DFT results

Within HSE06 on r2SCAN geometries, the recoil ejection of SiF3 from the surface of p(2×2)-reconstructed Si(100) slab (initially adsorbate-free, tilted dimers) with F added at a surface density of 16.9 nm⁻² (entire SiF₃ fragment knocked perpendicularly away from the surface, initially held by 1 Si–Si bond with its Si atom 0.67 Å lower than the highest atom, lateral cell area 1.18 nm², 0 K) (remark: the same calculation in r2SCAN missed its lab check on differences between elements' cohesive energies) is found to have a ΔE for removal of neutral SiF₃ to infinity (all atoms frozen) of 2.70 eV.